{"formula": "ZrNb3CN3", "sg": "P3m1", "case": "(11-20) surface, 6.1 Å film", "xc": "r2SCAN+SOC", "DOS within ~0.2 eV of EF [states/eV per atom]": 0.581}
{"formula": "trigonal CoFe4", "sg": "P-3m1", "case": "(10-10) surface plane, thickness t = 6.3 Å", "xc": "PBEsol", "remark": "doubtful", "DOS within ~0.2 eV of EF [states/eV per atom]": 1.392, "spin polarisation in the vicinity of the Fermi level [%]": -0.09, "largest local magnetic moment (spin contribution) [Bohr magnetons]": 2.217}
{"formula": "CoAg3Cu2", "sg": "P3m1", "case": "(11-20) surface, 8.2 Å film", "xc": "BEEF-vdW", "DOS within ~0.2 eV of EF [states/eV per atom]": 0.537, "spin polarisation in the vicinity of the Fermi level [%]": -36.56, "largest local magnetic moment (spin contribution) [Bohr magnetons]": 1.822}
{"formula": "TiPd2Sn", "sg": "I4/mmm", "xc": "PBEsol", "DOS within ~0.2 eV of EF [states/eV per atom]": 0.528, "Fermi-surface average of vF [10⁵ m/s]": 2.820, "Hill-averaged shear modulus GH [GPa]": 25.98, "E_VRH [GPa]": 74.07, "single-crystal elastic constant C11 [GPa]": 226.3, "single-crystal elastic constant C12 [GPa]": 105.2}
{"formula": "YCuSi3", "sg": "P2/m", "case": "(100) surface, 7.9 Å film", "xc": "OFR2", "DOS within ~0.2 eV of EF [states/eV per atom]": 0.306}
{"formula": "monoclinic Nb4GeSe8", "sg": "C2/m", "case": "2D form, 1-layer slab", "xc": "r2SCAN+rVV10", "DOS within ~0.2 eV of EF [states/eV per atom]": 0.517}
{"formula": "hexagonal AlCu3", "sg": "P63/mmc", "case": "(10-10) surface plane, thickness t = 8.9 Å", "xc": "PBEsol", "DOS within ~0.2 eV of EF [states/eV per atom]": 0.308}
{"formula": "tetragonal AlZnZr2", "sg": "I4/mmm", "xc": "HSE06", "DOS within ~0.2 eV of EF [states/eV per atom]": 0.615, "Fermi-surface average of vF [10⁵ m/s]": 4.350}
{"formula": "rhombohedral AlCo2Fe2", "sg": "R-3m", "case": "(0001) surface plane, thickness t = 4.1 Å", "xc": "r²SCAN", "DOS within ~0.2 eV of EF [states/eV per atom]": 0.759, "spin polarisation in the vicinity of the Fermi level [%]": -37.68, "largest local magnetic moment (spin contribution) [Bohr magnetons]": 3.048}
{"formula": "rhombohedral Ta2CSb2", "sg": "R-3m", "case": "2D form, 1-layer slab", "xc": "r2SCAN+rVV10", "DOS within ~0.2 eV of EF [states/eV per atom]": 0.414}
{"formula": "hexagonal Ti2Ge", "sg": "P-62m", "case": "(10-10) surface plane, thickness t = 11.9 Å", "xc": "HSE06", "DOS within ~0.2 eV of EF [states/eV per atom]": 0.516}
{"formula": "rhombohedral Sn2AsTe", "sg": "R-3m", "case": "(11-20) surface plane, thickness t = 8.4 Å", "xc": "v2-sregTM", "DOS within ~0.2 eV of EF [states/eV per atom]": 0.329}
{"formula": "monoclinic MnPSe4", "sg": "C2/m", "case": "2D form, 1-layer slab", "xc": "LDA", "DOS within ~0.2 eV of EF [states/eV per atom]": 0.247, "spin polarisation in the vicinity of the Fermi level [%]": 5.60, "largest local magnetic moment (spin contribution) [Bohr magnetons]": 2.566}
{"formula": "WRhPt", "sg": "Imm2", "case": "(100) surface, 6.8 Å film", "xc": "LDA", "DOS within ~0.2 eV of EF [states/eV per atom]": 1.017}
{"formula": "AgPt", "case": "(110) surface slab, roughly 8 Å in thickness, corresponding to a {100} face of the cubic parent", "xc": "PBEsol", "DOS within ~0.2 eV of EF [states/eV per atom]": 0.746}
{"formula": "tetragonal PdIr8", "sg": "I4/mmm", "case": "(001) surface plane, thickness t = 5.7 Å", "xc": "BEEF-vdW", "remark": "doubtful", "DOS within ~0.2 eV of EF [states/eV per atom]": 1.456}